Within transition-state theory on rev-vdW-DF2//r²SCAN+rVV10, the reaction O-[C3H9Si]* + WF6 → O-WF5* + [C3H9Si]F at a full inhibitor layer of (dimethylamino)trimethylsilane (bound by SiMe3(NMe2) + H* → SiC3H9* + C2H7N; 2.7 per nm²) on amorphous Al₂O₃ film surface with an areal OH density of 7.2/nm² (1.11 nm² periodic slab, gas held at 10 Pa) (remark: not checked against measurements; one patch of a glass that a learned potential made; the slab has a lower form; with estimated vibrations) is found to have an activation energy for reaction out of the adsorbed state from the Arrhenius equation at 400 °C of 1.04 eV, a lg(k/s⁻¹) for the reaction starting from the adsorbed state, 400 °C of 2.7, a log10 of the reverse rate constant in s⁻¹ at 400 °C of -4.9 and a decadic logarithm of the reaction probability per incident molecule at 400 °C of -12.3. Bis(ethylcyclopentadienyl)ruthenium adsorbed on a full inhibitor layer of (dimethylamino)trimethylsilane (bound by SiMe3(NMe2) → SiC5H14N* + ½ H2; 1.9 per nm²), less one molecule per cell, on bare (111) face of iridium (surface cell area 1.59 nm²) was studied in transition-state theory on r²SCAN+rVV10 (remark: not checked against measurements; with estimated vibrations), where its Arrhenius E_a for molecular desorption at 250 °C equals 1.22 eV, its log10 of the attempt frequency for molecular desorption in s⁻¹ at 250 °C equals 18.2, its decadic logarithm of the molecular desorption rate constant in s⁻¹ at 150 °C equals 3.7, its decadic logarithm of the molecular desorption rate constant in s⁻¹ at 250 °C equals 6.5 and its decadic logarithm of the molecular desorption rate constant in s⁻¹ at 350 °C equals 8.4. Within optB88-vdW//r²SCAN+rVV10, the reaction RuO4 → RuO4* (between the inhibitors) at a full inhibitor layer of 1-octanethiol (bound by OctSH → C8H17S* + ½ H2; 5.7 per nm²) on bare (0001) face of ruthenium (surface cell area 1.57 nm²) (remark: not checked against measurements; the inhibitors move aside, over an unknown barrier; the top may be a constrained point on the way into the layer) is found to have a transition-state energy relative to the separated reactants of 0.13 eV. The reaction N-H* + Ru(tmm)(CO)3 → N-Ru(CO)3(tmm·H)* (Ru(tmm)(CO)3 = tricarbonyl(trimethylenemethane)ruthenium) on aminated m-HfO₂(001) with 3.8 bridging NH₂/nm² and 3.8 bridging OH/nm² (surface cell area 1.06 nm²) was studied in HSE06-D3(BJ)//r²SCAN+rVV10 (remark: r2SCAN+rVV10 missed its lab check on barriers; a lower, reacted state exists; the slab has a lower form), where its ΔE‡ (from the adsorbed state) equals 1.64 eV. The reaction Ru(tmm)(CO)3 → Ru(tmm)(CO)2* + CO* (Ru(tmm)(CO)3 = tricarbonyl(trimethylenemethane)ruthenium) at a full inhibitor layer of diethyl sulfide (bound by Et2S → C4H9S* + ½ H2; 2.7 per nm²), less one molecule per cell, on bare Cu(111) (1.48 nm² cell, gas at 10 Pa) was studied in transition-state theory on optB88-vdW//r²SCAN+rVV10 (remark: not checked against measurements; the inhibitors move aside, over an unknown barrier; with estimated vibrations), where its log10 of the reverse rate constant in s⁻¹ at 250 °C equals 4.5 and its log10 of the forward rate per site in s⁻¹ at 250 °C, ignoring the reverse reaction equals -2.8. Within transition-state theory on r²SCAN+rVV10, (tert-butylimido)tris(dimethylamido)tantalum adsorbed on a full inhibitor layer of butanethiol (bound by BuSH → C4H9S* + ½ H2; 6.1 per nm²) on bare W(110) (1.48 nm² cell, gas at 10 Pa) (remark: not checked against measurements; with estimated vibrations) is found to have a log10 of the equilibrium fractional coverage of the molecular (non-dissociated) precursor state at 250 °C, ignoring its reactions of -11.1. H2 adsorbed on methylated amorphous SiO2 (a model of SiOCH), with 2.8 Si-CH3 and 1.4 OH per nm², carrying the product of O-H* + Mo(NMe2)4 → O-Mo(NMe2)3* + HNMe2 (1.45 nm² periodic slab, gas held at 10 Pa) was studied in transition-state theory on optB88-vdW//r²SCAN+rVV10 (remark: not checked against measurements; a bond of the adsorbed molecule is much longer than in the gas; one patch of a glass that a learned potential made; the slab may have a lower form), where its log10 of the equilibrium fractional coverage of the molecular (non-dissociated) precursor state at 250 °C, ignoring its reactions equals -9.7. Bis(cyclopentadienyl)ruthenium adsorbed on H-covered Si₀.₅Ge₀.₅(100)-(2×1) in which both atoms of every dimer carry one H each (surface cell area 1.22 nm²) was studied in transition-state theory on rev-vdW-DF2//r²SCAN+rVV10 (remark: not checked against measurements; one random arrangement of the alloy), where its Arrhenius E_a for molecular desorption at 250 °C equals 0.42 eV, its decadic logarithm of the molecular desorption rate constant in s⁻¹ at 150 °C equals 11.2, its decadic logarithm of the molecular desorption rate constant in s⁻¹ at 250 °C equals 12.2 and its decadic logarithm of the molecular desorption rate constant in s⁻¹ at 350 °C equals 12.8. Tetrakis(tert-butoxo)hafnium adsorbed on TiN(111), with a full layer of O in the places of the next N, and H on one O in three (1.62 nm² cell) was studied in r²SCAN+rVV10 (remark: a lower, reacted state exists), where its adsorption-induced change in cell dipole moment, positive with the positive end outward equals 0.40 e Å, its Δφ on adsorption equals -0.45 eV, its vibrational zero-point term in the adsorption energy equals 0.16 eV and its ΔS_ads^harm at 250 °C, 1 bar equals -353 J/(mol K). Within transition-state theory on optB88-vdW//r²SCAN+rVV10, the reaction Hf(NEtMe)4 → Hf(NEtMe)3* + NEtMe* (Hf(NEtMe)4 = tetrakis(ethylmethylamido)hafnium) on bare NiAl(110) surface (0.92 nm² periodic slab, gas held at 10 Pa) (remark: r2SCAN+rVV10 missed its lab check on sticking probabilities; crowded by its periodic images; the product can fall back, so it assumes a further step that takes 1 s) is found to have a log10 of net reaction events per site per second at 150 °C, disregarding competing reactions of -4.8, a log10 of net reaction events per site per second at 250 °C, disregarding competing reactions of -3.7, a log10 of net reaction events per site per second at 350 °C, disregarding competing reactions of -4.9 and a log10 of net reaction events per site per second at 450 °C, disregarding competing reactions of -6.8. Within transition-state theory on r²SCAN+rVV10, the reaction [C4H9S]* + HfCl4 → Cl* + [C4H9S]HfCl3 at a full inhibitor layer of butanethiol (bound by BuSH → C4H9S* + H*; 3.6 per nm²), less one molecule per cell, on CoSi₂(111) (bare, Si-Co-Si termination) (1.10 nm² periodic slab, gas held at 10 Pa) (remark: not checked against measurements; with estimated vibrations) is found to have a log10 of net reaction events per site per second at 150 °C, disregarding competing reactions of -8.1, a log10 of net reaction events per site per second at 250 °C, disregarding competing reactions of -5.5 and a log10 of net reaction events per site per second at 350 °C, disregarding competing reactions of -3.7. Within r²SCAN+rVV10, the reaction N-H* + Ru(C6H6)(chd) → N-Ru(chd)(C6H6·H)* (Ru(C6H6)(chd) = (benzene)(1,3-cyclohexadiene)ruthenium) on β-Si₃N₄(0001) with 6.0 OH/nm² and 6.0 NH/nm² (surface cell area 1.50 nm²) (remark: not checked against measurements; other bonds change too; the path runs on past a lower product; the slab has a lower form) is found to have a ΔE_rxn (separated reactants → adsorbed products) of 2.38 eV. HfCl4 adsorbed on a full inhibitor layer of butanethiol (bound by BuSH + NH2* → C4H9S* + NH3; 3.4 per nm²), less one molecule per cell, on Si(100)-(2×1), with one NH2 and one H on each dimer, and every NH2 on the same side of the row (1.18 nm² cell) was studied in transition-state theory on HSE06-D3(BJ)//r²SCAN+rVV10 (remark: not checked against measurements; with estimated vibrations), where its Arrhenius E_a for molecular desorption at 250 °C equals 1.61 eV, its decadic logarithm of the molecular desorption rate constant in s⁻¹ at 150 °C equals -0.9, its decadic logarithm of the molecular desorption rate constant in s⁻¹ at 250 °C equals 2.7 and its decadic logarithm of the molecular desorption rate constant in s⁻¹ at 350 °C equals 5.2. The reaction HfCl4 → HfCl3* + Cl* at a full inhibitor layer of aniline (bound by aniline → C6H6N* + ½ H2; 3.4 per nm²), less one molecule per cell, on uncovered WC(0001) terminated by W (surface cell area 0.88 nm²) was studied in optB88-vdW//r²SCAN+rVV10 (remark: not checked against measurements; the layer has a lower form), where its ΔE_rxn (separated reactants → adsorbed products) equals -2.30 eV.